{"compound": "baddeleyite (ZrO2)", "system": "C(O) defect, charge +2, spin 1, on the O site with 3 Zr at a mean 2.09 Å, about C1 symmetry, nucleus: Zr with 6 O at 2.03 to 2.32 Å and 1 C at 2.44 Å, 2.44 Å from the atom with the most spin", "method": "PBEsol on HSE06 geometries", "remark": "this charge is never the stable one; the ground state is unsure", "⁹¹Zr nuclear quadrupole coupling constant (NQCC) [MHz]": -33.2, "spin-up minus spin-down electron count in the atom's Voronoi cell [electrons]": 0.090}
{"compound": "HfZrO4", "space_group": "Pc, No. 7", "system": "v(O)–v(Hf) center, polar orthorhombic phase, Hf and Zr in alternate (001) planes, charge -1, spin 1/2, on the O site with 2 Hf and 1 Zr at a mean 2.11 Å, about C1 symmetry, nucleus: Zr with 7 O at 2.10 to 2.25 Å, 2.1 Å from the atom with the most spin", "method": "PBEsol on HSE06 geometries", "remark": "this charge is never the stable one", "⁹¹Zr nuclear quadrupole coupling constant (NQCC) [MHz]": -29.1, "spin-up minus spin-down electron count in the atom's Voronoi cell [electrons]": -0.004}